First-principles data

Within DFT (r2SCAN), orthorhombic LaInO3 (Pnma) (at 300 K) is found to have a cubic-to-harmonic force ratio in percent at classical thermal displacements of 17, a Γ_4ph as a percentage of Γ_total for heat-carrying phonons of 11 and a Wigner coherence term as a percentage of total κL of 12.
Within r²SCAN+rVV10, S3Zr (P21/m, no. 11) (T = 600 K) is found to have a cubic-to-harmonic force ratio in percent at classical thermal displacements of 23, a Γ_4ph as a percentage of Γ_total for heat-carrying phonons of 16 and a Wigner coherence term as a percentage of total κL of 3.
Within DFT (r2SCAN), CrMgS4Sc (Imma, no. 74) (T = 300 K) is found to have a cubic-to-harmonic force ratio in percent at classical thermal displacements of 18, a Γ_4ph as a percentage of Γ_total for heat-carrying phonons of 5 and a Wigner coherence term as a percentage of total κL of 2.
BO3Y (Cmcm, no. 63) (T = 600 K) was studied in DFT (r2SCAN), where its cubic-to-harmonic force ratio in percent at classical thermal displacements equals 16, its Γ_4ph as a percentage of Γ_total for heat-carrying phonons equals 7 and its Wigner coherence term as a percentage of total κL equals 15.
IrMnSiTi (F-43m, no. 216) (T = 300 K) was studied in DFT (r2SCAN), where its cubic-to-harmonic force ratio in percent at classical thermal displacements equals 11, its Γ_4ph as a percentage of Γ_total for heat-carrying phonons equals 3 and its Wigner coherence term as a percentage of total κL equals 1.
CaO3P (P21/c, no. 14) (T = 300 K) was studied in DFT (r2SCAN), where its cubic-to-harmonic force ratio in percent at classical thermal displacements equals 15, its Γ_4ph as a percentage of Γ_total for heat-carrying phonons equals 11 and its Wigner coherence term as a percentage of total κL equals 7.
Mg3MnTe4 (Pmn21, no. 31) (T = 300 K) was studied in r²SCAN+rVV10, where its cubic-to-harmonic force ratio in percent at classical thermal displacements equals 23, its Γ_4ph as a percentage of Γ_total for heat-carrying phonons equals 23 and its Wigner coherence term as a percentage of total κL equals 2.
orthorhombic LaO3Sc (T = 600 K) was studied in DFT (r2SCAN), where its cubic-to-harmonic force ratio in percent at classical thermal displacements equals 19, its Γ_4ph as a percentage of Γ_total for heat-carrying phonons equals 14 and its Wigner coherence term as a percentage of total κL equals 23.
MoO12Sc6 (R-3, no. 148) (T = 600 K) was studied in DFT (r2SCAN), where its cubic-to-harmonic force ratio in percent at classical thermal displacements equals 21, its Γ_4ph as a percentage of Γ_total for heat-carrying phonons equals 18 and its Wigner coherence term as a percentage of total κL equals 42.
Ca2BiInO6 (P21/c) (at 300 K) was studied in DFT (r2SCAN), where its cubic-to-harmonic force ratio in percent at classical thermal displacements equals 17, its Γ_4ph as a percentage of Γ_total for heat-carrying phonons equals 19 and its Wigner coherence term as a percentage of total κL equals 20.
CeH2CP2O6 (C2/m, no. 12) (T = 300 K) was studied in r²SCAN+U, where its cubic-to-harmonic force ratio in percent at classical thermal displacements equals 14, its Γ_4ph as a percentage of Γ_total for heat-carrying phonons equals 10 and its Wigner coherence term as a percentage of total κL equals 8.
BaSrMgSi2O7 (P21) (at 300 K) was studied in DFT (r2SCAN), where its cubic-to-harmonic force ratio in percent at classical thermal displacements equals 15, its Γ_4ph as a percentage of Γ_total for heat-carrying phonons equals 7 and its Wigner coherence term as a percentage of total κL equals 16.
CrO4Zr (P2/c, no. 13) (T = 600 K) was studied in r²SCAN+U, where its cubic-to-harmonic force ratio in percent at classical thermal displacements equals 18, its Γ_4ph as a percentage of Γ_total for heat-carrying phonons equals 7 and its Wigner coherence term as a percentage of total κL equals 17.
Within DFT (r2SCAN), GSO (Gd2O5Si) (T = 300 K) is found to have a cubic-to-harmonic force ratio in percent at classical thermal displacements of 13, a Γ_4ph as a percentage of Γ_total for heat-carrying phonons of 16 and a Wigner coherence term as a percentage of total κL of 30.
CaS3Sr2 (P-3m1, no. 164) (T = 600 K) was studied in r²SCAN+rVV10, where its cubic-to-harmonic force ratio in percent at classical thermal displacements equals 24, its Γ_4ph as a percentage of Γ_total for heat-carrying phonons equals 13 and its Wigner coherence term as a percentage of total κL equals 4.
Within DFT (r2SCAN), B3LaMgO7 (Cmme, no. 67) (T = 600 K) is found to have a cubic-to-harmonic force ratio in percent at classical thermal displacements of 15, a Γ_4ph as a percentage of Γ_total for heat-carrying phonons of 12 and a Wigner coherence term as a percentage of total κL of 21.
CaCrO4 (I41/a) (at 600 K) was studied in DFT (r2SCAN), where its cubic-to-harmonic force ratio in percent at classical thermal displacements equals 20, its Γ_4ph as a percentage of Γ_total for heat-carrying phonons equals 20 and its Wigner coherence term as a percentage of total κL equals 28.
CaMgSe2 (R-3m, no. 166) (T = 300 K) was studied in DFT (r2SCAN), where its cubic-to-harmonic force ratio in percent at classical thermal displacements equals 20, its Γ_4ph as a percentage of Γ_total for heat-carrying phonons equals 12 and its Wigner coherence term as a percentage of total κL equals 3.
BaAlGeH (P3m1) (at 300 K) was studied in DFT (r2SCAN), where its cubic-to-harmonic force ratio in percent at classical thermal displacements equals 20, its Γ_4ph as a percentage of Γ_total for heat-carrying phonons equals 9 and its Wigner coherence term as a percentage of total κL equals 0.00.
Mn5Ge2 (Ibam) (at 600 K) was studied in DFT (r2SCAN), where its cubic-to-harmonic force ratio in percent at classical thermal displacements equals 26, its Γ_4ph as a percentage of Γ_total for heat-carrying phonons equals 11 and its Wigner coherence term as a percentage of total κL equals 24.
Within DFT (r2SCAN), Al2CTe (I-42d, no. 122) (T = 600 K) is found to have a cubic-to-harmonic force ratio in percent at classical thermal displacements of 22, a Γ_4ph as a percentage of Γ_total for heat-carrying phonons of 7 and a Wigner coherence term as a percentage of total κL of 3.
Ba2Hf3S8 (C2/m, no. 12) (T = 600 K) was studied in r²SCAN+rVV10, where its cubic-to-harmonic force ratio in percent at classical thermal displacements equals 26, its Γ_4ph as a percentage of Γ_total for heat-carrying phonons equals 11 and its Wigner coherence term as a percentage of total κL equals 15.
Within r²SCAN+rVV10, YMnTe3 (P21/m) (at 300 K) is found to have a cubic-to-harmonic force ratio in percent at classical thermal displacements of 22, a Γ_4ph as a percentage of Γ_total for heat-carrying phonons of 6 and a Wigner coherence term as a percentage of total κL of 9.
monoclinic O3Sc2 (T = 300 K) was studied in DFT (r2SCAN), where its cubic-to-harmonic force ratio in percent at classical thermal displacements equals 13, its Γ_4ph as a percentage of Γ_total for heat-carrying phonons equals 9 and its Wigner coherence term as a percentage of total κL equals 14.